Calculated properties

As5 Ga6 Sb1 (No. 156); PET-MAD-S 1.6 (machine-learned potential); V/N: 24 Å^3/atom
SnGe7C2 (I-4m2), +2% biaxial strain in the (100) plane; vdW-DF-cx; V/N: 20 Å^3/atom
Sr2Al2Si2PN5 (P1); GGA-PBEsol; V/N: 14 Å^3/atom
Ti4 Zn1 (No. 139); AM05; V/N: 16 Å^3/atom
Al2 B1 P3 (No. 119); TM; V/N: 17 Å^3/atom
Sb1 Sc3 (No. 223); PET-MAD-S 1.6 (machine-learned potential); V/N: 23 Å^3/atom
Ag2 Mn1 Pb1 Te4 (No. 121); GGA-PBEsol; V/N: 32 Å^3/atom
Co3PdNi8 (C2/m); r²SCAN; V/N: 11 Å^3/atom